Relaxed structures from a DFT study of interstitial Ru in MgZnO2 (Pmc21)

They can include metastable forms and reference structures, such as a clean host or a free molecule. Learned potentials proposed many of the starting structures, and made any amorphous part.

A periodic cell (Mg16O32RuZn16, net moment 2 μB), relaxed in HSE06 with forces of up to 0.47 eV/Å left:
65
Lattice="-6.5291 5.614 5.1527 -6.5291 5.614 -5.1527 -6.5291 -5.614 5.1527" pbc="T T T"
Mg -6.347 4.781 -2.793
Mg -9.782 4.642 -2.559
O -7.99 3.842 -2.32
O -4.89 3.753 -1.999
O -9.813 6.512 -1.953
Zn -7.463 4.095 -0.492
Mg -10.006 0.737 -0.1
Zn -11.605 3.662 -0.072
Zn -11.464 9.269 -0.088
Mg -6.575 0.899 0.005
Mg -3.315 0.97 0.041
Zn -4.753 3.711 -0.021
Mg -13.089 6.528 0.032
Mg -9.838 6.585 0.015
O -13.007 10.327 0.462
O -11.574 1.755 0.595
O -4.966 1.855 0.59
O -13.113 4.663 0.621
O -6.178 4.909 0.604
O -11.478 7.455 0.6
O -8.31 1.419 0.684
Ru -9.223 3.109 0.674
O -10.098 4.822 0.778
Mg -6.543 4.654 2.54
Mg -9.775 -0.957 2.567
Mg -6.56 -0.944 2.554
Zn -14.698 1.843 2.591
Zn -4.93 1.826 2.579
Zn -11.394 1.903 2.573
Mg -13.076 4.646 2.591
Zn -14.725 7.478 2.604
Zn -11.465 7.48 2.578
Zn -8.199 1.887 2.748
Mg -9.81 4.69 2.778
O -8.162 -1.879 3.146
O -4.929 -1.853 3.127
O -4.903 3.714 3.102
O -16.362 6.47 3.11
O -13.05 0.935 3.182
O -9.839 0.881 3.247
O -6.555 0.905 3.212
O -14.702 3.724 3.174
O -11.466 3.753 3.225
O -13.091 6.528 3.193
O -9.824 6.587 3.234
O -8.129 3.795 3.315
Mg -6.65 -4.678 5.063
Zn -8.156 -1.909 5.124
Mg -12.985 1.111 5.14
Mg -9.811 0.93 5.206
Zn -14.717 3.731 5.151
Zn -11.424 3.784 5.194
Zn -8.159 3.733 5.278
O -9.72 -0.947 5.746
O -14.704 1.835 5.719
O -8.214 -3.766 5.759
O -8.176 1.83 5.764
O -11.371 1.938 5.764
O -16.395 4.559 5.755
O -13.086 4.658 5.755
O -9.809 4.728 5.772
Mg -9.791 -1.015 7.685
Zn -14.731 1.863 7.697
Zn -11.445 1.867 7.721
O -13.093 0.934 8.273

A periodic cell (Mg16O32RuZn16, charge -2), relaxed in HSE06 with forces of up to 0.30 eV/Å left:
65
Lattice="-6.5291 5.614 5.1527 -6.5291 5.614 -5.1527 -6.5291 -5.614 5.1527" pbc="T T T"
Mg -6.341 4.764 -2.694
Mg -9.753 4.617 -2.45
O -7.962 3.84 -2.236
O -4.834 3.716 -2.031
O -9.801 6.534 -1.951
Zn -7.61 4.146 -0.231
Mg -9.934 0.739 -0.131
Zn -4.777 3.678 -0.062
Zn -11.636 3.753 -0.124
Zn -11.506 9.3 -0.108
Mg -6.592 0.916 -0.01
Mg -3.295 0.921 0.044
Mg -13.096 6.533 0.036
Mg -9.843 6.547 0.029
O -13.005 10.345 0.544
O -11.5 1.776 0.556
O -4.944 1.825 0.586
Ru -9.383 3.09 0.635
O -13.222 4.656 0.591
O -6.069 4.975 0.569
O -11.491 7.503 0.568
O -8.305 1.248 0.722
O -10.466 4.966 0.863
Mg -9.764 -0.939 2.512
Mg -6.596 -0.899 2.522
Zn -11.26 1.967 2.534
Mg -6.573 4.651 2.474
Zn -11.422 7.436 2.538
Zn -14.672 1.836 2.586
Zn -4.941 1.818 2.586
Zn -8.239 1.951 2.609
Mg -13.035 4.642 2.554
Mg -9.803 4.628 2.661
Zn -14.711 7.514 2.675
O -8.169 -1.9 3.095
O -4.98 -1.833 3.065
O -12.988 0.988 3.134
O -4.926 3.718 3.079
O -16.356 6.44 3.068
O -6.57 0.929 3.219
O -14.686 3.724 3.156
O -13.061 6.518 3.175
O -9.791 6.549 3.241
O -9.822 0.843 3.294
O -11.473 3.762 3.302
O -8.11 3.817 3.374
Mg -6.597 -4.679 5.096
Zn -8.198 -1.947 5.071
Mg -12.947 1.144 5.085
Zn -14.704 3.745 5.136
Mg -9.796 0.906 5.24
Zn -11.382 3.801 5.246
Zn -8.149 3.729 5.319
O -8.198 -3.789 5.747
O -9.732 -0.993 5.738
O -14.685 1.833 5.699
O -16.408 4.532 5.704
O -13.071 4.654 5.735
O -8.173 1.828 5.819
O -11.347 1.948 5.783
O -9.78 4.722 5.87
Mg -9.794 -1.043 7.668
Zn -14.716 1.826 7.682
Zn -11.438 1.869 7.736
O -13.078 0.919 8.295

A periodic cell (Mg16O32RuZn16, charge -1, net moment 1 μB), relaxed in HSE06 with forces of up to 0.27 eV/Å left:
65
Lattice="-6.5291 5.614 5.1527 -6.5291 5.614 -5.1527 -6.5291 -5.614 5.1527" pbc="T T T"
Mg -6.364 4.789 -2.736
Mg -9.776 4.666 -2.516
O -7.998 3.889 -2.248
O -4.873 3.754 -2.001
O -9.814 6.552 -1.961
Zn -7.441 3.993 -0.314
Mg -10.029 0.663 -0.114
Zn -11.577 3.719 -0.061
Zn -11.519 9.238 -0.092
Mg -6.624 0.942 0.022
Mg -3.312 0.951 0.005
Zn -4.747 3.712 -0.027
Mg -9.836 6.587 0.01
O -13.011 10.342 0.506
O -11.539 1.779 0.578
O -4.954 1.848 0.577
Ru -9.221 2.946 0.576
O -13.134 4.668 0.633
O -6.107 4.983 0.603
O -11.496 7.433 0.603
O -10.089 4.811 0.676
O -8.374 1.146 0.775
Mg -9.769 -0.93 2.544
Mg -6.564 -0.92 2.528
Mg -6.551 4.661 2.515
Zn -4.947 1.826 2.569
Zn -14.693 1.855 2.576
Zn -11.335 1.932 2.555
Mg -13.075 4.663 2.602
Mg -9.778 4.653 2.628
Zn -11.468 7.477 2.579
Zn -8.217 1.914 2.686
Zn -14.746 7.532 2.684
O -8.16 -1.872 3.123
O -4.941 -1.829 3.123
O -4.923 3.714 3.098
O -16.387 6.446 3.089
O -6.563 0.915 3.228
O -13.025 0.984 3.153
O -14.7 3.733 3.175
O -11.444 3.784 3.204
O -13.098 6.54 3.203
O -9.817 6.554 3.193
O -9.847 0.876 3.3
O -8.125 3.816 3.333
Mg -6.629 -4.668 5.081
Zn -8.149 -1.911 5.102
Mg -12.972 1.147 5.107
Mg -9.815 0.935 5.248
Mg -6.59 0.918 5.198
Zn -14.714 3.752 5.158
Zn -11.388 3.813 5.171
Zn -8.167 3.742 5.293
O -8.217 -3.768 5.738
O -9.705 -0.959 5.749
O -14.695 1.841 5.71
O -16.442 4.479 5.742
O -13.06 4.658 5.728
O -8.185 1.847 5.819
O -11.369 1.976 5.769
O -9.799 4.745 5.815
Mg -9.8 -1.034 7.681
Zn -14.727 1.86 7.687
Zn -11.451 1.89 7.727
O -13.092 0.937 8.289

A periodic cell (Mg16O32RuZn16, charge +5, net moment 3 μB), relaxed in HSE06:
65
Lattice="-6.5291 5.614 5.1527 -6.5291 5.614 -5.1527 -6.5291 -5.614 5.1527" pbc="T T T"
Mg -6.528 4.654 -2.576
O -8.178 3.734 -2.056
O -4.905 3.721 -2.052
O -9.755 6.491 -1.873
Zn -11.456 3.734 -0.073
Zn -8.177 3.741 -0.095
Zn -4.898 3.734 -0.072
Mg -3.265 0.955 -0.02
Zn -11.467 9.388 -0.008
Mg -9.828 6.433 0.079
O -8.176 1.672 0.376
O -13.084 4.745 0.452
O -9.808 4.548 0.596
O -6.547 4.548 0.596
O -11.432 7.491 0.579
O -13.041 10.331 0.619
O -11.638 1.972 0.717
O -4.716 1.973 0.718
Mg -9.994 1.132 0.874
Mg -6.359 1.131 0.877
Zn -14.707 7.668 2.242
Mg -12.994 4.613 2.372
Zn -14.706 1.632 2.512
Zn -11.351 7.507 2.539
Mg -9.778 -1.034 2.616
Mg -6.577 -1.033 2.618
Mg -3.297 -0.96 2.576
Mg -9.823 4.622 2.562
Mg -6.531 4.622 2.562
Zn -11.681 1.969 2.704
Zn -4.671 1.97 2.705
O -9.856 0.943 2.928
O -6.498 0.944 2.928
Zn -8.178 1.938 2.934
O -8.178 -1.955 3.102
O -4.92 -1.892 3.1
O -11.478 3.801 3.206
O -8.177 3.79 3.171
O -4.876 3.801 3.207
O -16.073 6.429 3.233
O -13.339 6.428 3.231
O -9.865 6.482 3.173
O -13.126 0.877 3.279
O -14.706 4.046 3.32
Ru -14.705 5.736 4.323
Mg -9.87 0.975 5.013
Mg -6.484 0.976 5.013
Mg -6.56 -4.659 5.133
Zn -8.178 -1.884 5.098
Zn -11.417 3.773 5.144
Zn -8.177 3.881 5.15
Mg -13.055 0.819 5.231
Zn -14.706 3.384 5.34
O -8.177 1.875 5.483
O -9.799 -0.869 5.606
O -16.109 4.84 5.623
O -13.302 4.84 5.622
O -11.452 1.877 5.731
O -8.177 -3.727 5.768
O -14.706 1.641 5.845
O -9.843 4.716 5.771
Mg -9.889 -0.999 7.526
Zn -11.536 1.894 7.689
Zn -14.707 1.735 7.828
O -13.021 0.869 8.326

A periodic cell (Mg16O32RuZn16, charge +5, net moment 3 μB), relaxed in DD-RSH-CAM with forces of up to 0.24 eV/Å left:
65
Lattice="-6.5291 5.614 5.1527 -6.5291 5.614 -5.1527 -6.5291 -5.614 5.1527" pbc="T T T"
Mg -6.515 4.649 -2.582
O -8.177 3.741 -2.098
O -4.891 3.729 -2.049
O -9.759 6.478 -1.886
Zn -11.445 3.715 -0.061
Zn -8.177 3.732 -0.122
Zn -4.909 3.715 -0.061
Mg -3.294 0.949 -0.016
Zn -11.451 9.407 -0.026
Mg -9.808 6.434 0.056
O -8.177 1.672 0.307
O -13.082 4.721 0.465
O -9.802 4.56 0.583
O -6.552 4.56 0.583
O -11.415 7.491 0.557
O -13.027 10.331 0.624
O -11.599 1.947 0.727
O -4.755 1.947 0.727
Mg -9.941 1.148 0.935
Mg -6.412 1.148 0.933
Zn -14.706 7.661 2.215
Mg -13 4.603 2.38
Zn -14.706 1.576 2.483
Mg -9.819 4.631 2.547
Mg -6.536 4.631 2.547
Zn -11.304 7.53 2.51
Mg -9.776 -1.013 2.638
Mg -6.579 -1.014 2.636
Mg -3.311 -0.966 2.571
Zn -11.671 1.961 2.712
Zn -4.683 1.961 2.711
O -9.847 0.947 2.96
O -6.507 0.947 2.959
O -8.177 -1.948 3.084
O -4.934 -1.885 3.103
Zn -8.177 1.953 3.144
O -11.475 3.802 3.188
O -8.177 3.822 3.18
O -4.88 3.802 3.188
O -16.039 6.406 3.187
O -13.375 6.405 3.187
O -9.863 6.481 3.182
O -13.123 0.864 3.267
O -14.706 4.067 3.346
Ru -14.707 5.743 4.291
Mg -9.894 0.945 5.043
Mg -6.46 0.945 5.042
Mg -6.531 -4.665 5.137
Zn -8.177 -1.903 5.091
Zn -11.434 3.792 5.127
Mg -13.076 0.82 5.209
Zn -8.178 3.931 5.157
O -8.177 1.872 5.42
Zn -14.706 3.417 5.405
O -9.801 -0.893 5.617
O -16.099 4.872 5.624
O -13.313 4.872 5.623
O -8.177 -3.757 5.741
O -11.468 1.877 5.711
O -14.706 1.65 5.844
O -9.857 4.717 5.776
Mg -9.883 -1.01 7.533
Zn -11.579 1.915 7.663
Zn -14.707 1.724 7.832
O -13.021 0.867 8.335

A periodic cell (Mg16O32RuZn16, charge +4, net moment 2 μB), relaxed in DD-RSH-CAM with forces of up to 0.38 eV/Å left:
65
Lattice="-6.5291 5.614 5.1527 -6.5291 5.614 -5.1527 -6.5291 -5.614 5.1527" pbc="T T T"
Mg -6.534 4.672 -2.58
O -4.902 3.736 -2.058
O -8.175 3.754 -2.061
O -9.761 6.511 -1.881
Zn -11.461 3.741 -0.065
Zn -8.178 3.723 -0.088
Zn -4.893 3.735 -0.061
Mg -3.269 0.951 -0.011
Zn -11.465 9.379 -0.021
Mg -9.829 6.442 0.068
O -8.177 1.706 0.473
O -13.085 4.745 0.481
O -9.814 4.571 0.599
O -6.541 4.568 0.597
O -11.447 7.477 0.572
O -13.037 10.332 0.614
O -4.748 1.947 0.699
O -11.63 1.962 0.709
Mg -9.996 1.116 0.803
Mg -6.374 1.084 0.855
Zn -14.764 7.636 2.298
Mg -13.014 4.617 2.403
Zn -14.708 1.712 2.536
Mg -9.77 -1.027 2.594
Mg -6.57 -1.046 2.605
Mg -3.29 -0.941 2.574
Mg -9.821 4.64 2.563
Mg -6.534 4.643 2.56
Zn -11.393 7.499 2.552
Zn -11.649 1.958 2.696
Zn -4.702 1.966 2.685
Zn -8.181 1.938 2.794
O -9.864 0.938 2.912
O -6.495 0.932 2.927
O -8.178 -1.938 3.115
O -4.911 -1.886 3.102
O -11.474 3.803 3.196
O -8.176 3.788 3.157
O -4.88 3.805 3.189
O -13.355 6.418 3.241
O -16.12 6.459 3.214
O -9.865 6.497 3.181
O -13.127 0.896 3.276
O -14.708 3.996 3.295
Ru -14.688 5.711 4.367
Mg -9.847 0.964 5.016
Mg -6.515 0.969 5.016
Mg -6.565 -4.658 5.139
Zn -8.185 -1.879 5.111
Zn -11.422 3.764 5.15
Zn -8.174 3.852 5.141
Mg -13.05 0.825 5.228
Zn -14.669 3.373 5.279
O -8.181 1.878 5.509
O -9.806 -0.871 5.638
O -16.084 4.832 5.625
O -11.435 1.858 5.731
O -13.264 4.794 5.655
O -8.182 -3.736 5.762
O -14.707 1.639 5.836
O -9.836 4.715 5.769
Mg -9.87 -0.95 7.575
Zn -11.445 1.857 7.731
Zn -14.702 1.753 7.817
O -13.019 0.883 8.335

A periodic cell (Mg16O32RuZn16, charge +3, net moment 1 μB), relaxed in DD-RSH-CAM with forces of up to 0.11 eV/Å left:
65
Lattice="-6.5291 5.614 5.1527 -6.5291 5.614 -5.1527 -6.5291 -5.614 5.1527" pbc="T T T"
Mg -6.542 4.681 -2.58
O -4.919 3.727 -2.047
O -8.177 3.762 -2.049
O -9.756 6.524 -1.887
Zn -11.459 3.747 -0.059
Zn -8.176 3.72 -0.076
Zn -4.894 3.746 -0.058
Mg -3.256 0.953 -0.013
Zn -11.447 9.377 0
Mg -9.836 6.451 0.068
O -8.176 1.757 0.53
O -13.081 4.744 0.487
O -9.814 4.585 0.605
O -6.54 4.586 0.605
O -11.451 7.473 0.579
O -13.046 10.329 0.611
Mg -9.987 1.076 0.735
O -11.617 1.951 0.689
O -4.739 1.951 0.691
Mg -6.369 1.075 0.753
Mg -13.018 4.659 2.429
Zn -14.707 7.604 2.355
Mg -9.791 -1.041 2.583
Mg -6.564 -1.044 2.586
Mg -3.283 -0.933 2.573
Zn -14.706 1.814 2.569
Mg -9.822 4.649 2.571
Mg -6.532 4.649 2.57
Zn -11.483 7.455 2.591
Zn -8.179 1.94 2.705
Zn -11.626 1.953 2.678
Zn -4.726 1.954 2.681
O -9.859 0.928 2.923
O -6.496 0.928 2.922
O -8.178 -1.925 3.125
O -4.906 -1.887 3.106
O -11.47 3.799 3.192
O -8.177 3.784 3.16
O -4.884 3.8 3.193
O -14.705 3.909 3.231
O -16.15 6.466 3.213
O -13.263 6.464 3.205
O -9.866 6.51 3.18
O -13.126 0.91 3.265
Ru -14.703 5.69 4.383
Mg -9.836 0.972 5.019
Mg -6.52 0.973 5.019
Mg -6.571 -4.661 5.14
Zn -8.178 -1.875 5.12
Zn -8.177 3.825 5.148
Mg -13.046 0.838 5.22
Zn -14.706 3.38 5.244
Zn -11.437 3.764 5.152
O -8.178 1.874 5.543
O -9.803 -0.87 5.643
O -11.432 1.859 5.734
O -16.168 4.762 5.672
O -13.242 4.761 5.673
O -8.178 -3.733 5.766
O -14.706 1.645 5.834
O -9.837 4.715 5.764
Mg -9.865 -0.952 7.585
Zn -11.401 1.841 7.744
Zn -14.707 1.767 7.814
O -13.019 0.896 8.332

A periodic cell (Mg16O32RuZn16, charge +2), relaxed in DD-RSH-CAM with forces of up to 0.14 eV/Å left:
65
Lattice="-6.5291 5.614 5.1527 -6.5291 5.614 -5.1527 -6.5291 -5.614 5.1527" pbc="T T T"
Mg -6.575 4.62 -2.649
O -8.185 3.704 -2.058
O -4.916 3.838 -2.022
O -9.791 6.478 -1.981
Mg -9.791 0.863 -0.114
Zn -11.496 3.774 -0.114
Zn -8.086 3.773 -0.115
Mg -6.533 0.96 -0.036
Mg -3.262 1.039 0.049
Zn -4.896 3.766 -0.032
Mg -9.791 6.544 -0.01
Zn -11.416 9.334 -0.03
Mg -12.999 6.531 0.052
O -13.069 10.308 0.535
O -11.36 1.871 0.631
O -8.223 1.872 0.631
O -4.931 1.886 0.588
O -13.043 4.674 0.605
O -6.54 4.675 0.605
O -11.398 7.462 0.6
O -9.791 4.627 0.677
Ru -9.795 2.793 1.782
Mg -6.478 -0.994 2.503
Mg -3.263 -0.971 2.494
Mg -9.791 -0.93 2.518
Zn -14.695 7.44 2.491
Zn -14.75 1.874 2.565
Zn -4.832 1.874 2.565
Mg -13.048 4.654 2.555
Mg -6.535 4.653 2.555
Zn -11.447 7.573 2.575
Zn -11.701 1.713 2.737
Zn -7.883 1.71 2.744
Mg -9.792 4.971 2.731
O -11.324 3.709 3.042
O -8.259 3.709 3.041
O -4.869 -1.91 3.096
O -8.137 -1.776 3.131
O -9.791 1.018 3.066
O -14.677 3.746 3.136
O -4.905 3.746 3.136
O -16.32 6.506 3.102
O -13.053 6.536 3.146
O -13.22 0.813 3.239
O -6.361 0.812 3.239
O -9.792 6.743 3.255
Mg -6.521 -4.655 5.116
Zn -8.157 -1.848 5.121
Mg -9.791 0.955 5.099
Zn -14.696 3.72 5.123
Zn -11.414 3.745 5.117
Zn -8.169 3.745 5.117
Mg -13.112 0.918 5.204
O -11.443 1.851 5.632
O -8.139 1.851 5.63
O -8.123 -3.728 5.741
O -9.792 -0.902 5.696
O -16.321 4.677 5.714
O -13.043 4.694 5.687
O -9.791 4.726 5.654
O -14.714 1.848 5.752
Zn -11.417 1.827 7.644
Mg -9.791 -0.976 7.666
Zn -14.665 1.959 7.727
O -13.06 0.922 8.298

A periodic cell (Mg16O32RuZn16, charge +1, net moment 3 μB), relaxed in DD-RSH-CAM with forces of up to 0.11 eV/Å left:
65
Lattice="-6.5291 5.614 5.1527 -6.5291 5.614 -5.1527 -6.5291 -5.614 5.1527" pbc="T T T"
Mg -6.388 4.764 -2.865
O -8.039 3.817 -2.368
O -4.947 3.772 -1.999
O -9.799 6.488 -1.96
Zn -7.49 4.112 -0.603
Zn -11.446 9.292 -0.095
Mg -9.918 0.77 -0.042
Mg -6.547 0.884 0.018
Zn -11.581 3.701 -0.021
Zn -4.773 3.721 -0.006
Mg -9.836 6.583 0.016
Mg -3.291 1.012 0.051
Mg -13.045 6.511 0.053
O -13.056 10.315 0.389
O -11.516 1.782 0.556
O -4.952 1.855 0.599
O -13.115 4.665 0.646
O -6.259 4.859 0.581
O -11.461 7.476 0.602
O -8.235 1.513 0.755
Ru -9.084 3.223 0.887
O -10.097 4.842 0.856
Mg -3.268 -0.95 2.49
Mg -6.546 4.666 2.524
Zn -14.706 7.449 2.516
Mg -9.804 -0.987 2.578
Mg -6.528 -0.982 2.583
Zn -4.905 1.837 2.584
Zn -14.698 1.853 2.6
Zn -11.434 1.876 2.562
Mg -13.111 4.646 2.604
Zn -11.476 7.503 2.581
Zn -8.157 1.697 2.85
Mg -9.93 4.781 2.89
O -8.222 3.729 3.082
O -4.917 3.729 3.096
O -8.164 -1.863 3.162
O -4.872 -1.864 3.167
O -13.064 0.891 3.171
O -9.865 0.86 3.235
O -14.724 3.729 3.192
O -11.511 3.727 3.226
O -16.322 6.508 3.163
O -13.098 6.531 3.199
O -6.484 0.856 3.251
O -9.831 6.65 3.261
Mg -6.611 -4.658 5.049
Zn -8.165 -1.896 5.146
Mg -12.994 1.076 5.143
Mg -9.832 0.907 5.189
Zn -14.717 3.725 5.171
Zn -11.466 3.74 5.195
Zn -8.174 3.72 5.156
O -9.81 4.721 5.649
O -14.702 1.828 5.717
O -8.173 1.827 5.666
O -8.178 -3.763 5.765
O -9.74 -0.942 5.772
O -11.381 1.902 5.779
O -16.389 4.585 5.769
O -13.081 4.656 5.785
Mg -9.799 -0.984 7.714
Zn -14.723 1.878 7.697
Zn -11.431 1.854 7.745
O -13.095 0.928 8.264

A periodic cell (Mg16O32RuZn16, net moment 2 μB), relaxed in DD-RSH-CAM with forces of up to 0.20 eV/Å left:
65
Lattice="-6.5291 5.614 5.1527 -6.5291 5.614 -5.1527 -6.5291 -5.614 5.1527" pbc="T T T"
Mg -6.351 4.782 -2.811
Mg -9.791 4.652 -2.575
O -7.995 3.849 -2.352
O -4.901 3.761 -1.998
O -9.81 6.508 -1.945
Zn -7.474 4.111 -0.531
Mg -9.986 0.752 -0.088
Zn -11.594 3.672 -0.065
Zn -11.457 9.275 -0.088
Mg -6.577 0.892 0.012
Mg -3.309 0.964 0.033
Zn -4.761 3.719 -0.009
Mg -13.08 6.521 0.034
Mg -9.841 6.569 0.022
O -13.006 10.329 0.457
O -11.569 1.758 0.593
O -4.958 1.848 0.585
O -13.115 4.663 0.625
O -6.202 4.896 0.602
O -11.474 7.455 0.599
O -8.297 1.441 0.7
Ru -9.178 3.129 0.672
O -10.092 4.807 0.779
Mg -6.546 4.658 2.544
Mg -9.784 -0.953 2.564
Mg -6.563 -0.944 2.557
Zn -14.701 1.843 2.591
Zn -4.925 1.826 2.578
Zn -11.41 1.894 2.577
Mg -13.078 4.652 2.591
Zn -14.72 7.473 2.586
Zn -11.464 7.481 2.582
Zn -8.192 1.87 2.766
Mg -9.819 4.694 2.774
O -8.17 -1.872 3.148
O -4.932 -1.851 3.126
O -4.903 3.717 3.099
O -16.358 6.475 3.123
O -13.057 0.92 3.192
O -9.843 0.881 3.247
O -6.544 0.898 3.222
O -14.703 3.729 3.171
O -11.47 3.753 3.223
O -13.092 6.528 3.201
O -9.825 6.583 3.233
O -8.138 3.793 3.312
Mg -6.636 -4.68 5.063
Zn -8.16 -1.906 5.133
Mg -9.811 0.922 5.2
Mg -12.987 1.096 5.151
Zn -14.718 3.73 5.153
Zn -11.43 3.776 5.194
Zn -8.16 3.737 5.276
O -14.707 1.832 5.718
O -8.175 1.821 5.748
O -8.209 -3.774 5.753
O -9.726 -0.946 5.757
O -11.373 1.925 5.76
O -16.394 4.571 5.754
O -13.086 4.657 5.762
O -9.817 4.728 5.766
Mg -9.793 -1.002 7.693
Zn -14.729 1.864 7.702
Zn -11.443 1.866 7.722
O -13.092 0.933 8.276

A periodic cell (Mg16O32RuZn16, charge -1, net moment 1 μB), relaxed in DD-RSH-CAM:
65
Lattice="-6.5291 5.614 5.1527 -6.5291 5.614 -5.1527 -6.5291 -5.614 5.1527" pbc="T T T"
Mg -6.37 4.789 -2.741
Mg -9.782 4.675 -2.534
O -8.005 3.89 -2.273
O -4.878 3.759 -2.003
O -9.811 6.548 -1.954
Zn -7.455 4.011 -0.347
Mg -10.008 0.672 -0.103
Zn -11.579 3.727 -0.06
Zn -11.511 9.247 -0.085
Mg -6.62 0.923 0.026
Mg -3.306 0.946 0.003
Zn -4.757 3.722 -0.02
Mg -9.841 6.571 0.016
O -13.011 10.342 0.509
O -11.534 1.781 0.578
O -4.947 1.843 0.573
Ru -9.226 2.947 0.589
O -13.139 4.669 0.634
O -6.124 4.974 0.604
O -11.493 7.435 0.601
O -10.099 4.804 0.688
O -8.362 1.165 0.773
Mg -9.774 -0.928 2.542
Mg -6.566 -0.92 2.532
Mg -6.549 4.669 2.52
Zn -4.939 1.83 2.567
Zn -14.696 1.857 2.578
Zn -11.352 1.923 2.562
Mg -13.076 4.668 2.599
Mg -9.786 4.66 2.636
Zn -11.465 7.477 2.583
Zn -8.209 1.897 2.693
Zn -14.735 7.524 2.657
O -8.165 -1.868 3.126
O -4.942 -1.83 3.121
O -4.919 3.719 3.099
O -16.38 6.455 3.103
O -6.552 0.911 3.231
O -13.031 0.977 3.161
O -14.703 3.739 3.172
O -11.449 3.783 3.203
O -13.096 6.539 3.207
O -9.816 6.556 3.198
O -9.847 0.876 3.295
O -8.127 3.816 3.328
Mg -6.618 -4.672 5.085
Zn -8.158 -1.906 5.111
Mg -12.971 1.13 5.115
Mg -9.81 0.929 5.235
Mg -6.581 0.913 5.194
Zn -14.714 3.749 5.159
Zn -11.395 3.803 5.173
Zn -8.166 3.75 5.286
O -8.21 -3.771 5.734
O -14.696 1.838 5.709
O -16.437 4.49 5.742
O -13.059 4.651 5.739
O -9.713 -0.956 5.757
O -8.181 1.842 5.798
O -11.366 1.961 5.763
O -9.805 4.743 5.806
Mg -9.801 -1.015 7.686
Zn -14.723 1.861 7.691
Zn -11.447 1.886 7.725
O -13.09 0.941 8.297

A periodic cell (Mg16O32RuZn16, charge -2), relaxed in DD-RSH-CAM with forces of up to 0.14 eV/Å left:
65
Lattice="-6.5291 5.614 5.1527 -6.5291 5.614 -5.1527 -6.5291 -5.614 5.1527" pbc="T T T"
Mg -6.356 4.764 -2.698
Mg -9.768 4.639 -2.486
O -7.984 3.853 -2.258
O -4.846 3.726 -2.025
O -9.8 6.536 -1.949
Zn -7.611 4.1 -0.257
Mg -9.915 0.741 -0.109
Zn -11.626 3.765 -0.112
Zn -11.5 9.306 -0.096
Mg -6.584 0.893 0.004
Mg -3.286 0.92 0.02
Zn -4.774 3.7 -0.046
Mg -9.86 6.568 0.026
O -11.497 1.79 0.559
O -4.93 1.823 0.573
O -13.212 4.668 0.602
O -6.099 4.959 0.577
O -11.501 7.504 0.575
O -13.001 10.354 0.55
O -8.287 1.233 0.725
Ru -9.393 3.049 0.666
O -10.404 4.947 0.812
Mg -9.771 -0.941 2.52
Mg -6.593 -0.907 2.524
Zn -11.292 1.949 2.547
Mg -6.569 4.654 2.492
Zn -14.678 1.842 2.58
Zn -4.938 1.824 2.571
Zn -8.232 1.93 2.609
Mg -9.8 4.628 2.63
Mg -13.048 4.652 2.561
Zn -11.431 7.441 2.55
Zn -14.706 7.509 2.659
O -8.172 -1.891 3.107
O -4.975 -1.833 3.076
O -4.92 3.72 3.087
O -16.356 6.448 3.093
O -6.552 0.916 3.222
O -13.005 0.976 3.153
O -14.695 3.731 3.155
O -13.066 6.517 3.189
O -9.793 6.548 3.225
O -9.83 0.839 3.292
O -11.475 3.77 3.273
O -8.109 3.82 3.374
Mg -6.582 -4.677 5.099
Zn -8.194 -1.929 5.091
Mg -12.95 1.12 5.104
Zn -14.705 3.745 5.138
Mg -9.792 0.908 5.226
Mg -6.568 0.921 5.183
Zn -11.385 3.789 5.219
Zn -8.148 3.741 5.315
O -8.192 -3.789 5.735
O -14.688 1.833 5.699
O -16.407 4.536 5.714
O -13.061 4.637 5.743
O -9.731 -0.978 5.754
O -8.174 1.827 5.808
O -11.349 1.936 5.772
O -9.794 4.729 5.85
Mg -9.799 -1.02 7.68
Zn -14.71 1.832 7.687
Zn -11.432 1.87 7.732
O -13.074 0.925 8.303

A periodic cell (Mg16O32RuZn16, charge +5, net moment 3 μB), relaxed in HSE06 with forces of up to 0.27 eV/Å left:
65
Lattice="-6.5291 5.614 5.1527 -6.5291 5.614 -5.1527 -6.5291 -5.614 5.1527" pbc="T T T"
Mg -6.524 4.654 -2.576
O -8.177 3.731 -2.083
O -4.904 3.718 -2.052
O -9.754 6.488 -1.875
Zn -11.446 3.72 -0.074
Zn -8.177 3.737 -0.115
Zn -4.909 3.72 -0.074
Mg -3.284 0.957 -0.014
Zn -11.447 9.404 -0.01
Mg -9.815 6.439 0.076
O -8.177 1.685 0.298
O -13.081 4.727 0.445
O -9.804 4.551 0.589
O -6.551 4.552 0.589
O -11.421 7.496 0.575
O -13.032 10.332 0.622
O -11.611 1.962 0.728
O -4.744 1.963 0.728
Mg -9.95 1.153 0.919
Mg -6.405 1.152 0.918
Zn -14.706 7.672 2.205
Mg -12.995 4.587 2.363
Zn -14.706 1.631 2.507
Zn -11.346 7.506 2.533
Mg -9.78 -1.028 2.626
Mg -6.575 -1.029 2.626
Mg -3.302 -0.96 2.576
Mg -9.822 4.623 2.557
Mg -6.533 4.623 2.557
Zn -11.679 1.963 2.715
Zn -4.675 1.962 2.715
O -9.849 0.945 2.952
O -6.505 0.945 2.951
O -8.177 -1.96 3.085
O -4.921 -1.897 3.1
Zn -8.177 1.945 3.109
O -11.474 3.796 3.202
O -8.177 3.809 3.178
O -4.88 3.796 3.202
O -16.051 6.409 3.18
O -13.361 6.41 3.18
O -9.868 6.481 3.179
O -13.129 0.875 3.278
O -14.707 4.045 3.322
Ru -14.706 5.737 4.299
Mg -9.893 0.959 5.03
Mg -6.462 0.959 5.029
Mg -6.541 -4.657 5.139
Zn -8.177 -1.894 5.084
Zn -11.437 3.79 5.142
Mg -13.068 0.826 5.229
Zn -8.177 3.926 5.156
O -8.177 1.875 5.429
Zn -14.706 3.414 5.389
O -9.802 -0.887 5.597
O -16.116 4.858 5.618
O -13.296 4.858 5.618
O -11.462 1.882 5.728
O -8.177 -3.736 5.76
O -14.706 1.657 5.847
O -9.852 4.718 5.774
Mg -9.889 -1.027 7.515
Zn -11.536 1.891 7.686
Zn -14.706 1.724 7.834
O -13.016 0.867 8.332
